Computed values

CdZnO2 [Pna21], interstitial Zn, in the growth that favours it most | r2SCAN with HSE06 band edges (remark: further charges may be stable) | formation energy with Fermi level in mid gap: -0.12 eV
BaPd(PO4)2 [C2/m], Pd-site Cr, reservoirs: phases into which the host would decompose | r2SCAN with HSE06 band edges (remark: further charges may be stable) | formation energy with Fermi level in mid gap: 0.04 eV
Mg3V2O8 [R-3m], Si on V's site, in the growth that favours it most | r2SCAN with HSE06 band edges (remark: further charges may be stable) | formation energy with Fermi level in mid gap: 1.42 eV
PbTi2O6 [C2/m], native Pb interstitial, reservoirs: phases into which the host would decompose | r2SCAN with HSE06 band edges (remark: further charges may be stable) | formation energy with Fermi level in mid gap: 0.20 eV
Mg3Nb2O8 [Cmce], native Nb interstitial, in the growth regime where the defect forms most readily | r2SCAN with HSE06 band edges | formation energy with Fermi level in mid gap: -0.11 eV
RbIn5S8 [C2/m], In-site Mn, most favourable growth environment for this defect, position 4i, (x, y, z) = (0.15, 0, 0.42) | r2SCAN with HSE06 band edges | formation energy with Fermi level in mid gap: 0.57 eV
Hf7ZrO16 [P-1], N on O's site, site 2i at 0.39 0.85 0.98, in the growth that favours it most | r2SCAN with HSE06 band edges (remark: further charges may be stable) | formation energy with Fermi level in mid gap: 1.19 eV
Bi14Mo5O36 [C2], V on Mo's site, site 4c at 0.16 0.52 0.9, in the growth that favours it most | r2SCAN with HSE06 band edges (remark: further charges may be stable) | formation energy with Fermi level in mid gap: 0.21 eV
anatase (titanium(IV) oxide), Ti-site Hf, in the growth regime where the defect forms most readily | r2SCAN with HSE06 band edges (remark: further charges may be stable) | formation energy with Fermi level in mid gap: 0.42 eV
BaGa4O7 [Pmn2_1], Ba-site La, in the growth regime where the defect forms most readily | r2SCAN with HSE06 band edges | formation energy with Fermi level in mid gap: -0.34 eV
ordered Ba0.5Sr0.5O [R-3m], Sr-site Fe, in the growth regime where the defect forms most readily | r2SCAN with HSE06 band edges | formation energy with Fermi level in mid gap: 1.10 eV
pseudowollastonite-type barium metagermanate [C2/c], Ba-site Nd, Wyckoff site 8f, x = 0.09, y = 0.24, z = 0.5, optimal growth conditions for forming this defect | r2SCAN with HSE06 band edges | formation energy with Fermi level in mid gap: -0.22 eV
BeCdGe2P4 [I-4], Ge-site Mn, defect at 2d (0, 0.5, 0.75), synthesis conditions under which it forms most readily | r2SCAN with HSE06 band edges | formation energy with Fermi level in mid gap: 0.97 eV
Tm4O4(BO3)Cl [P21/c], Mg on Tm's site, site 4e at 0.32 0.61 0.78, in the growth that favours it most | r2SCAN with HSE06 band edges (remark: further charges may be stable) | formation energy with Fermi level in mid gap: 0.19 eV
Ruddlesden–Popper Ba3Sn2O7, native Sn interstitial, in the growth regime where the defect forms most readily | r2SCAN with HSE06 band edges (remark: further charges may be stable) | formation energy with Fermi level in mid gap: 2.71 eV
Sr4As2O [I4/mmm], Sr-site Gd, Wyckoff 4c, x = 0, y = 0.5, z = 0, in the chemical potential limit that most favors the defect | r2SCAN+rVV10 with HSE06 band edges (remark: further charges may be stable) | formation energy with Fermi level in mid gap: -0.51 eV